Task: estimate the r²SCAN result for tetragonal (P42/nmc) ZrO2 with Ca on 6.25% of the cation sites and compensating vacancies on 3.12% of the O sites (clamped to the polar phase's (001) plane at 0% biaxial strain, in its own lowest orientation, one quasi-random Zr30Ca2O62 cell) (remark: the same calculation in r2SCAN+rVV10 missed its lab check; the polar phase is strongly distorted; the tetragonal cell is distorted, and is tetragonal only on average).
Answer: energy relative to the polar Pca21 film -4.0 meV per formula unit

Task: estimate the r²SCAN result for HfO2 (polar orthorhombic Pca2₁) doped with Ca on 6.25% of the cation sublattice and charge-balanced by vacancies on 3.12% of O sites (clamped to the polar phase's (111) plane at -2% biaxial strain, in its own lowest orientation, one quasi-random Hf30Ca2O62 cell) (remark: not checked against measurements).
Answer: energy relative to the polar Pca21 film 0.0 meV per formula unit

Q: What does GGA-PBEsol give for Sn-doped tetragonal ZrO2 (P42/nmc) with 6.25% of the cation sites substituted (clamped to the polar phase's (111) plane at 0% biaxial strain, in its own lowest orientation, one quasi-random Zr30Sn2O64 cell) (remark: the same calculation in r2SCAN+rVV10 missed its lab check)?
A: The energy relative to the polar Pca21 film is 24.7 meV per formula unit.

Task: estimate the GGA-PBEsol result for polar orthorhombic (Pca21) Hf0.5Zr0.5O2 with Al on 6.25% of the cation sites and Ta on 6.25% of the cation sites (clamped to the polar phase's (001) plane at 0% biaxial strain, in its own lowest orientation, one quasi-random Hf14Zr14Al2Ta2O64 cell) (remark: not checked against measurements).
Answer: energy relative to the polar Pca21 film 0.0 meV per formula unit

Q: What does HSE06 on r2SCAN+rVV10 geometries give for gadolinium-doped HfO2, monoclinic P21/c polymorph, 6.25% cation-site substitution, 1.56% of O sites vacant as compensation (clamped to the polar phase's (001) plane at +2% biaxial strain, in its own lowest orientation, one quasi-random Hf30Gd2O63 cell) (remark: not checked against measurements)?
A: The energy relative to the polar Pca21 film is -82.1 meV per formula unit.

Task: estimate the HSE06 on r2SCAN+rVV10 geometries result for ZrO2 + 6.25 at.% Ba (cation basis), orthorhombic Pbca, antipolar, with 3.12% of O sites empty to balance the dopant charge (clamped to the polar phase's (001) plane at -2% biaxial strain, in its own lowest orientation, one quasi-random Zr30Ba2O62 cell) (remark: not checked against measurements).
Answer: energy relative to the polar Pca21 film -44.2 meV per formula unit

Task: estimate the r²SCAN result for (Y, Nb)-codoped t-HfO2 (P42/nmc) with dopants on 6.25% and 6.25% of cation sites, respectively (clamped to the polar phase's (001) plane at -2% biaxial strain, in its own lowest orientation, one quasi-random Hf28Y2Nb2O64 cell) (remark: the same calculation in r2SCAN+rVV10 missed its lab check; the tetragonal cell is distorted, and is tetragonal only on average).
Answer: energy relative to the polar Pca21 film 30.7 meV per formula unit

Task: estimate the LDA result for t-ZrO2:La (P42/nmc) with 6.25% La on the cation sublattice and 1.56% charge-compensating V_O on the O sublattice (clamped to the polar phase's (111) plane at 0% biaxial strain, in its own lowest orientation, one quasi-random Zr30La2O63 cell) (remark: the same calculation in r2SCAN+rVV10 missed its lab check).
Answer: energy relative to the polar Pca21 film -12.6 meV per formula unit

Task: estimate the GGA-PBEsol result for HfO2 (polar orthorhombic Pca2₁) doped with Sc on 6.25% of the cation sublattice and charge-balanced by vacancies on 1.56% of O sites (clamped to the polar phase's (111) plane at +2% biaxial strain, in its own lowest orientation, one quasi-random Hf30Sc2O63 cell) (remark: not checked against measurements).
Answer: energy relative to the polar Pca21 film 0.0 meV per formula unit

Q: What does r2SCAN+rVV10 give for monoclinic HfO2, space group P21/c, anion-doped with nitrogen (3.12% of anion sites) and containing 1.56% compensating oxygen vacancies (clamped to the polar phase's (001) plane at -2% biaxial strain, in its own lowest orientation, Hf32O61N2 cell) (remark: not checked against measurements)?
A: The energy relative to the polar Pca21 film is -40.6 meV per formula unit.

Q: What does r2SCAN+rVV10 give for Hf0.5Zr0.5O2 (polar orthorhombic Pca2₁) doped with Zn on 3.12% of the cation sublattice and charge-balanced by vacancies on 1.56% of O sites (clamped to the polar phase's (001) plane at -2% biaxial strain, in its own lowest orientation, one quasi-random Zr16Hf15ZnO63 cell) (remark: not checked against measurements)?
A: The energy relative to the polar Pca21 film is -24.7 meV per formula unit.

Q: What does HSE06 on r2SCAN+rVV10 geometries give for t-HfO2:Ba (P42/nmc) with 6.25% Ba on the cation sublattice and 3.12% charge-compensating V_O on the O sublattice (clamped to the polar phase's (001) plane at -2% biaxial strain, in its own lowest orientation, one quasi-random Hf30Ba2O62 cell) (remark: the same calculation in r2SCAN+rVV10 missed its lab check; the tetragonal cell is distorted, and is tetragonal only on average)?
A: The energy relative to the polar Pca21 film is -3.1 meV per formula unit.

Q: What does r²SCAN give for Ti-alloyed polar Pca2₁ HfO2 with Ti on 12.5% of cation sites (clamped to the polar phase's (111) plane at -2% biaxial strain, in its own lowest orientation, one quasi-random Hf28Ti4O64 cell) (remark: not checked against measurements)?
A: The energy relative to the polar Pca21 film is 0.0 meV per formula unit.

Task: estimate the GGA-PBEsol result for aluminum-doped HfO2, monoclinic P21/c polymorph, 12.5% cation-site substitution, 3.12% of O sites vacant as compensation (clamped to the polar phase's (111) plane at -2% biaxial strain, in its own lowest orientation, one quasi-random Hf28Al4O62 cell) (remark: not checked against measurements; a more distorted form of the stress-free polar phase is lower).
Answer: energy relative to the polar Pca21 film -58.7 meV per formula unit

Task: estimate the HSE06 on r2SCAN+rVV10 geometries result for beryllium-doped ZrO2, monoclinic P21/c polymorph, 3.12% cation-site substitution, 1.56% of O sites vacant as compensation (clamped to the polar phase's (111) plane at +2% biaxial strain, in its own lowest orientation, one quasi-random Zr31BeO63 cell) (remark: not checked against measurements).
Answer: energy relative to the polar Pca21 film -16.3 meV per formula unit

Q: What does r2SCAN+rVV10 give for polar orthorhombic (Pca21) Hf0.5Zr0.5O2 with Sr on 6.25% of the cation sites and compensating vacancies on 3.12% of the O sites (clamped to the polar phase's (001) plane at +2% biaxial strain, in its own lowest orientation, one quasi-random Hf15Zr15Sr2O62 cell) (remark: not checked against measurements)?
A: The energy relative to the polar Pca21 film is -18.6 meV per formula unit.

Task: estimate the HSE06 on r2SCAN+rVV10 geometries result for HfO2 + 6.25 at.% Y (cation basis), orthorhombic Pbca, antipolar, with 1.56% of O sites empty to balance the dopant charge (clamped to the polar phase's (111) plane at +3% biaxial strain, in its own lowest orientation, one quasi-random Hf30Y2O63 cell) (remark: not checked against measurements).
Answer: energy relative to the polar Pca21 film 0.2 meV per formula unit

Q: What does GGA-PBEsol give for t-HfO2:La (P42/nmc) with 12.5% La on the cation sublattice and 3.12% charge-compensating V_O on the O sublattice (clamped to the polar phase's (001) plane at +2% biaxial strain, in its own lowest orientation, one quasi-random Hf28La4O62 cell) (remark: the same calculation in r2SCAN+rVV10 missed its lab check; the polar phase is strongly distorted; the tetragonal cell is distorted, and is tetragonal only on average)?
A: The energy relative to the polar Pca21 film is -12.2 meV per formula unit.

Q: What does r2SCAN+rVV10 give for polar orthorhombic (Pca21) Hf0.5Zr0.5O2 with Y on 12.5% of the cation sites and compensating vacancies on 3.12% of the O sites (clamped to the polar phase's (001) plane at 0% biaxial strain, in its own lowest orientation, one quasi-random Hf14Zr14Y4O62 cell) (remark: not checked against measurements)?
A: The energy relative to the polar Pca21 film is 0.0 meV per formula unit.

Q: What does GGA-PBEsol give for t-ZrO2:Sc (P42/nmc) with 12.5% Sc on the cation sublattice and 3.12% charge-compensating V_O on the O sublattice (clamped to the polar phase's (111) plane at 0% biaxial strain, in its own lowest orientation, one quasi-random Zr28Sc4O62 cell) (remark: the same calculation in r2SCAN+rVV10 missed its lab check; the polar phase is strongly distorted)?
A: The energy relative to the polar Pca21 film is -8.8 meV per formula unit.

Task: estimate the HSE06 on r2SCAN+rVV10 geometries result for HfO2 + 6.25 at.% Nd (cation basis), orthorhombic Pbca, antipolar, with 1.56% of O sites empty to balance the dopant charge (clamped to the polar phase's (111) plane at +2% biaxial strain, in its own lowest orientation, one quasi-random Hf30Nd2O63 cell) (remark: not checked against measurements).
Answer: energy relative to the polar Pca21 film -13.5 meV per formula unit

Q: What does GGA-PBEsol give for monoclinic (P21/c) Hf0.5Zr0.5O2 with Y on 6.25% of the cation sites and Ta on 6.25% of the cation sites (clamped to the polar phase's (001) plane at +2% biaxial strain, in its own lowest orientation, one quasi-random Hf14Zr14Y2Ta2O64 cell) (remark: not checked against measurements)?
A: The energy relative to the polar Pca21 film is -81.1 meV per formula unit.

Task: estimate the HSE06 on r2SCAN+rVV10 geometries result for Hf0.5Zr0.5O2, o-phase, Pbca, antipolar (clamped to the polar phase's (011) plane at -1% biaxial strain, in its own lowest orientation, one quasi-random Hf16Zr16O64 cell) (remark: not checked against measurements).
Answer: energy relative to the polar Pca21 film -13.9 meV per formula unit

Task: estimate the r²SCAN result for HfO2 (polar orthorhombic Pca2₁) doped with Be on 3.12% of the cation sublattice and charge-balanced by vacancies on 1.56% of O sites (clamped to the polar phase's (111) plane at 0% biaxial strain, in its own lowest orientation, one quasi-random Hf31BeO63 cell) (remark: not checked against measurements).
Answer: energy relative to the polar Pca21 film 0.0 meV per formula unit

Task: estimate the r2SCAN+rVV10 result for Hf0.5Zr0.5O2 (polar orthorhombic Pca2₁) doped with Ga on 12.5% of the cation sublattice and charge-balanced by vacancies on 3.12% of O sites (clamped to the polar phase's (001) plane at 0% biaxial strain, in its own lowest orientation, one quasi-random Hf14Zr14Ga4O62 cell) (remark: not checked against measurements).
Answer: energy relative to the polar Pca21 film 0.0 meV per formula unit

Q: What does r²SCAN give for polar orthorhombic (Pca21) Hf0.5Zr0.5O2 with Gd on 12.5% of the cation sites and compensating vacancies on 3.12% of the O sites (clamped to the polar phase's (111) plane at -2% biaxial strain, in its own lowest orientation, one quasi-random Hf14Zr14Gd4O62 cell) (remark: not checked against measurements)?
A: The energy relative to the polar Pca21 film is -0.1 meV per formula unit.

Q: What does HSE06 on r2SCAN+rVV10 geometries give for Ce-alloyed polar Pca2₁ Hf0.5Zr0.5O2 with Ce on 12.5% of cation sites (clamped to the polar phase's (111) plane at 0% biaxial strain, in its own lowest orientation, one quasi-random Hf14Zr14Ce4O64 cell) (remark: not checked against measurements)?
A: The energy relative to the polar Pca21 film is 0.0 meV per formula unit.

Q: What does LDA give for the antipolar Pbca phase of Hf0.5Zr0.5O2 with 12.5% Ti substitution on the cation sublattice (clamped to the polar phase's (111) plane at -2% biaxial strain, in its own lowest orientation, one quasi-random Hf14Zr14Ti4O64 cell) (remark: not checked against measurements)?
A: The energy relative to the polar Pca21 film is -18.6 meV per formula unit.

Task: estimate the r²SCAN result for HfO2 + 12.5 at.% Y (cation basis), orthorhombic Pbca, antipolar, with 3.12% of O sites empty to balance the dopant charge (clamped to the polar phase's (111) plane at -2% biaxial strain, in its own lowest orientation, one quasi-random Hf28Y4O62 cell) (remark: not checked against measurements).
Answer: energy relative to the polar Pca21 film 4.1 meV per formula unit

Task: estimate the r²SCAN result for zinc-doped ZrO2, monoclinic P21/c polymorph, 3.12% cation-site substitution, 1.56% of O sites vacant as compensation (clamped to the polar phase's (001) plane at 0% biaxial strain, in its own lowest orientation, one quasi-random Zr31ZnO63 cell) (remark: not checked against measurements).
Answer: energy relative to the polar Pca21 film -42.6 meV per formula unit

Q: What does HSE06 on r2SCAN+rVV10 geometries give for Al,Nb co-doped antipolar orthorhombic Pbca HfO2 with 6.25% Al and 6.25% Nb on the cation sites (clamped to the polar phase's (001) plane at 0% biaxial strain, in its own lowest orientation, one quasi-random Hf28Al2Nb2O64 cell) (remark: not checked against measurements)?
A: The energy relative to the polar Pca21 film is 15.2 meV per formula unit.

Q: What does LDA give for (La, Nb)-codoped t-ZrO2 (P42/nmc) with dopants on 6.25% and 6.25% of cation sites, respectively (clamped to the polar phase's (001) plane at 0% biaxial strain, in its own lowest orientation, one quasi-random Zr28La2Nb2O64 cell) (remark: the same calculation in r2SCAN+rVV10 missed its lab check)?
A: The energy relative to the polar Pca21 film is -0.3 meV per formula unit.